Q: What does PET-MAD-S 1.6 (machine-learned potential) give for ZrHfGe2O8 [I-4] (under uniaxial strain of +0.5% in the [110] direction)?
A: The strain energy per atom is 0.257 meV/atom and the uniaxial stress (tension positive) is 1.522 GPa.

Task: estimate the PBE+D3(BJ) result for V2S3Se [P-6m2] (in the unit cell of Mo2S3Se).
Answer: mean nearest-neighbour distance 2.368 Å and mean distance between the vanadium site and the 6 closest atoms 2.382 Å

Q: What does PBEsol give for ZnSnTe2 [R-3m] (P = 2 GPa)?
A: The average volume per atom is 25.4 Å3/atom.

Q: What does PBEsol give for ZrHf5N6 [P-62m] (under uniaxial strain of +1.5% in the [0001] direction)?
A: The N(E) within ~0.4 eV of EF is 0.281 states/eV per atom.

Q: What does HSE06@PBE give for MgZnSiGeO6 [R3]?
A: The calculated energy band gap is 5.19 eV.

Task: estimate the PBE result for HfZrFeAl [F-43m].
Answer: N(E) within ~0.2 eV of EF 1.372 states/eV per atom and avg. Fermi velocity vF 1.867 10⁵ m/s

Q: What does GFN1-xTB (tight binding) give for TiO2 [Pnma] (-1% biaxial strain in the (010) plane) (remark: doubtful: it relaxed to a cell whose proportions differ from the given one's by over 8%)?
A: The calculated lowest direct band-gap energy E_dir is 2.128 eV.
Experimentally, unstrained TiO2 (anatase, I41/amd) has a smallest direct gap of 3.5 eV.

Q: What does PBE give for TiSe [Pnma] (+2.4% uniaxial strain along [100])?
A: The N(E) within ~0.2 eV of EF is 0.512 states/eV per atom.